orthorhombic CaMgAgAuCd [C2221, #20], constrained to the CaMgAgAuZn lattice / PET-OMAD-S (machine-learned potential) (remark: without LO-TO splitting) / highest optical phonon frequency at Γ: 273 cm⁻¹
cubic Hf2RuCu [Fm-3m, #225], under uniaxial strain of -1.6% in the [110] direction / PET-OMAD-S (machine-learned potential) (remark: without LO-TO splitting) / highest optical phonon frequency at Γ: 162 cm⁻¹
tetragonal BeAuVO4 [I-4, #82] / r2SCAN+D3(BJ) (remark: without LO-TO splitting) / highest optical phonon frequency at Γ: 882 cm⁻¹
Nb3W5 [Im-3m] / r²SCAN (remark: without LO-TO splitting) / highest optical phonon frequency at Γ: 265 cm⁻¹
L12 TaCo3 [Pm-3m] / EAM (force field) (remark: without LO-TO splitting) / highest optical phonon frequency at Γ: 285 cm⁻¹
monoclinic Au2Ge2BiSb [Pm, #6], under uniaxial strain of -1% in the [001] direction / r²SCAN (remark: without LO-TO splitting) / highest optical phonon frequency at Γ: 152 cm⁻¹
hexagonal BaAu2 [P6/mmm, #191] / r²SCAN (remark: without LO-TO splitting) / highest optical phonon frequency at Γ: 105 cm⁻¹
cubic HfMnAuRh [F-43m, #216], constrained to the HfMnRuRh lattice / HSE06 (remark: without LO-TO splitting) / highest optical phonon frequency at Γ: 223 cm⁻¹